{"formula": "NaAgCuF6", "sg": "P42nm", "xc": "HSE06", "calculated band gap [eV]": 2.17}